Computed values

| Compound | Space group | Case | Method | Remark | Result |
|---|---|---|---|---|---|
| AgBiCa | Pnma, no. 62 | - | DFT-r2SCAN | - | E_f -0.6 eV atom⁻¹ |
| Ni2ScZr | Fm-3m, no. 225 | - | SevenNet-l3i5 (machine-learned potential) | - | atomic volume 16 Å³ per atom |
| S6Se2Sn3Ta | - | neutral S monovacancy (site 3 of 6) in a sheet, supercell size: 36 atoms | r2SCAN+SOC | doubtful | work function φ 5.1 eV |
| GeMn2 | P63/mmc, no. 194 | (10-10) surface plane, 14.2 Å thick film | HISS | - | D(E) averaged from about 0.2 eV below to about 0.2 eV above E_F 0.263 states/eV per atom; degree of spin polarisation around E_F -26.91 %; largest local magnetic moment (spin contribution) 4.241 Bohr magnetons |